Formula	Space group	System	Theory	Remark	Result
aminated monoclinic HfO$_2$(001) with bridging NH$_2$ and OH densities of 3.8 and 3.8 nm⁻²	-	etch step HCl(g) → Cl (on 1 Hf) + H (on 1 O) (HCl splitting its H-Cl bond, starting over Hf and O), in-plane supercell area: 1.06 nm2	r2SCAN+rVV10	not checked against measurements; the surface is metastable, as it has a lower form	reaction energy from the separated reactants to the product -1.46 eV
N on O's site in amorphous In-Ga oxide (In:Ga = 2:1)	-	-	DD-PBE0	a learned potential made the glass; not checked against measurements, and a related check on crystals missed; a single hole may be bound too weakly	standard deviation of the (+1/0) charge transition level over sites 0.47 eV; standard deviation of the (0/-1) charge transition level over sites 0.28 eV; standard deviation σ of the site-resolved (+1/0) charge-state transition levels referenced to the valence-band maximum 0.44 eV; standard deviation σ of the site-resolved (0/-1) charge-state transition levels referenced to the valence-band maximum 0.31 eV
SiH$_3$_ads → SiH$_2$_ads + H_ads on silicon-terminated NiSi$_2$(111)	-	-	RPBE//rev-vdW-DF2	not checked against measurements	reaction energy E$_{rxn}$, non-interacting separate adsorbates 0.11 eV
amorphous In-Ga-Zn-O (In:Ga:Zn = 2:3:1)	-	O atom (neighbours Ga at 1.85 Å (which has 5 O), Zn at 2.11 Å (4 O), In at 2.14 Å (4 O), Zn at 2.16 Å (4 O); 3.32 Å from the defect) at an O vacancy (charge +1; the missing O was bonded to 1 In, 1 Ga and 1 Zn; nearest metals In at 1.9 Å, Zn at 2.3 Å, Ga at 2.6 Å, In at 3.0 Å and In at 3.2 Å)	r2SCAN meta-GGA	not checked against measurements; a learned potential made the glass; this form is never the stable one in HSE06	A$_{iso}$(¹⁷O) -31.9 MHz; principal ¹⁷O HFCC (smallest in magnitude) -22.7 MHz; principal ¹⁷O HFCC (middle in magnitude) -22.9 MHz; principal ¹⁷O HFCC (largest in magnitude) -50.2 MHz
amorphous In-Ga-Zn oxide (In:Ga:Zn = 2:1:3)	-	O atom (bonded to 1 Ga and 2 Zn; 2.82 Å from the defect) at an O vacancy holding one H (charge +1; as H on metal; the missing O was bonded to 2 In, 1 Ga and 1 Zn; nearest metals In at 2.1 Å, In at 2.3 Å, Ga at 2.3 Å, Zn at 3.0 Å and Zn at 3.4 Å)	r2SCAN meta-GGA	not checked against measurements; a learned potential made the glass; without the cell's charged background, about 0.2 eV higher per unit of positive charge; with the core hole its sign may differ	initial-state ΔBE(O 1s) vs. the O mean in the defect-free film 0.25 eV; ΔE$_B$(O 1s, initial state) with respect to the same site in the defect-free cell 0.08 eV
oxygen vacancy with 2 adjacent Hf replaced by 2 Al near the interface between amorphous HfO$_2$ and amorphous In$_2$O$_3$	-	z = 1.0 Å into amorphous HfO$_2$, with z = 0 at interface 1	HSE06 hybrid DFT	one site in one model; a metastable level; this method missed its lab check	(+2/+1) charge transition level above the a-In$_2$O$_3$ VBM 1.49 eV; (+1/0) charge transition level above the a-In$_2$O$_3$ VBM 1.05 eV
dissociative ionization of gaseous AsH(CF$_3$) into As(CF$_3$) + H⁺ + 2 e⁻ by electron impact	-	-	CCSD(T)//ωB97X-D3(BJ)	not checked against measurements	reaction threshold energy from thermochemistry at 0 K 16.51 eV
cubic diamond (C)	-	substitutional tellurium (Te$_{C}$), defect charge of +2	r2SCAN + T-matrix	not checked against measurements	frequency of resonant phonon scattering 6.6 THz
clean α-Al$_2$O$_3$(0001)	-	surface O atom (bonded to 4 Al; level with the adsorbate-free surface's top heavy atom) beside reacted NF3 (split into NO (with O from the slab, with no bond to the surface) and 3 × F (on Al)), adsorbed at a surface density of 0.73 × 10¹⁴ per cm²	r2SCAN+rVV10	other products may be lower	minimum O–Al bond length 1.73 Å; maximum O–Al bond length 2.12 Å
4-atom Au cluster on clean beta-phase Si$_3$N$_4$(0001)	-	unreacted on the surface	r2SCAN+rVV10	this method missed its lab check; the surface is metastable, as it has a lower form; the flat form isn't level	energy of the heaped or upright form less the flat-lying form -0.18 eV
AlI$_3$ adsorbed on the Al/Co termination of CoAl(110)	-	-	detailed balance with unit sticking on RPBE//rev-vdW-DF2	the same calculation in rev-vdW-DF2 missed its lab check on binding energies; an adsorbate has partly split	log10 of the desorption rate constant in s⁻¹ at 200 °C -3.9; log10 of the desorption rate constant in s⁻¹ at 300 °C -0.3; log10 of the desorption rate constant in s⁻¹ at 400 °C 2.3
amorphous In-Ga-Zn-O (In:Ga:Zn = 1:1:2)	-	O atom (bonded to 1 In and 3 Zn; 3.28 Å from the defect) at an O vacancy (charge 0; the missing O was bonded to 2 In and 2 Zn; nearest metals Zn at 1.7 Å, In at 2.0 Å, In at 2.1 Å, Zn at 2.4 Å and In at 3.2 Å)	r2SCAN meta-GGA	such values missed their lab check; a learned potential made the glass	¹⁷O QCC (C_Q) 3.01 MHz; EFG tensor asymmetry 0.56
Ga$_2$O$_3$	#12	monoclinic β-Ga₂O₃ type, a > c > b, β = 104°, under uniaxial compressive stress along [100]	r2SCAN meta-GGA	-	E$_{strain}$ at 0.8% compressive strain 0.4 meV/atom; E$_{strain}$ at 2% compressive strain 2.1 meV/atom; E$_{strain}$ at 4% compressive strain 8.2 meV/atom; E$_{strain}$ at 6% compressive strain 17.6 meV/atom; E$_{strain}$ at 8% compressive strain 29.7 meV/atom; E$_{strain}$ at 8.8% compressive strain 34.9 meV/atom
formation of CH$_3$CH(CH$_3$)CH$_3$* and TaF$_4$* from Ta(CH$_3$CH(CH$_2$)CH$_3$)F$_4$* and H* on the Al termination of Al$_3$Ta(110)	-	-	harmonic transition-state theory on RPBE//rev-vdW-DF2	-	300 °C reverse rate constant per site at unit coverages, log10(k/s⁻¹) 1.2
aqueous conversion of [Cu(C6H5N3)(H2O)2]⁺ (distorted T-shaped, singlet, ligand bound by 1 ring N, protonated at ring N) to [Cu(C6H5N3)(H2O)]⁺ (linear, singlet, ligand bound by 1 ring N, protonated at ring N)	-	balanced by liquid water; ligand, in any protonation state: benzotriazole	r2SCAN-D4/SMD//B3LYP-D4 with no outer waters	not checked against measurements	ΔG⦵ at 25 °C 7.0 kJ/mol
gas-phase ion-pair formation e⁻ + PH(tBu) → P(tBu)⁺ (rearranged) + H⁻ + e⁻	-	-	ωB97M-V//ωB97X-D3(BJ)	not checked against measurements	reaction threshold energy from thermochemistry at 0 K 9.49 eV
reaction Ti(N(CH3)2)2NCl* → Ti(N(CH3)2)2Cl* + N* on N/Ti-terminated TiN(100)	-	-	RPBE//rev-vdW-DF2	this method puts whole depositions too far uphill	reaction energy E$_{rxn}$, non-interacting separate adsorbates 2.65 eV
gaseous W(CO)4(NCMe)⁻	-	doublet, anion of: (acetonitrile)tetracarbonyltungsten	ωB97X-D3(BJ)	-	shortest W–C bond length (central atom to ligand) 1.936 Å; longest W–C distance from the central atom to a ligand 2.032 Å; distance between the tungsten and nitrogen atoms 2.161 Å; C-W-C bond angle (min.) 89 degrees; max. bond angle C-W-C 167 degrees; θ$_{min}$(C–W–N) 89 degrees
oxygen vacancy (V_O) close to the interface between amorphous SiO$_2$ and amorphous InGaZnO$_4$	-	layer: amorphous SiO$_2$, distance from interface 2: 0.1 Å, bonded atoms: 2 In + 1 Si	HSE06 hybrid DFT	one site in one model	net magnetic moment (spin only) in charge state 0 0.00 Bohr magnetons; shortest distance between neighboring atoms across the vacancy, Si-In, charge state 0 2.78 Å
gaseous V(NH2)	-	name: amidovanadium	binary-encounter-Bethe (BEB) theory on Hartree-Fock orbitals with an ωB97M-V threshold	not checked against measurements; Hartree-Fock's electronic state may differ from DFT's	total electron ionization cross section at 50 eV 6.91 Å²; total electron ionization cross section at 70 eV 7.04 Å²; total electron ionization cross section at 100 eV 6.76 Å²; total electron ionization cross section at 200 eV 5.40 Å²; total electron ionization cross section at 500 eV 3.25 Å²; total electron ionization cross section at 1000 eV 2.00 Å²
gas-phase dissociative electron attachment e⁻ + InMe3(py) → InMe2(py) + CH3⁻	-	py: pyridine	r2SCAN-D4//ωB97X-D3(BJ)	not checked against measurements	reaction threshold energy from thermochemistry at 0 K 2.63 eV
dissociative ionization of gas-phase AlFI by electron impact to give AlF⁺ + I + 2e⁻	-	-	r2SCAN-D4//ωB97X-D3(BJ)	not checked against measurements	reaction threshold energy from thermochemistry at 0 K 11.21 eV
gas-phase reaction CH2CHCHO → CH2CH + HCO	-	-	r2SCAN-D4//PBE0-D3(BJ)	not checked against measurements	ΔH$_{rxn}$ at 298 K 382.7 kJ/mol
m-ZrO$_2$ ($\bar{1}$01) slab in vacuum (P21/c, 8 cation layers)	-	1×2 surface cell, no adsorbates	r2SCAN+rVV10	not checked against measurements	mean Bader charge of the cations in cation layer 1, counted inward from the surface and averaged over the two faces 2.59 e; mean Bader charge of the cations in cation layer 2, counted inward from the surface and averaged over the two faces 2.66 e; mean Bader charge of the cations in cation layer 3, counted inward from the surface and averaged over the two faces 2.67 e; mean Bader charge of the cations in cation layer 4, counted inward from the surface and averaged over the two faces 2.68 e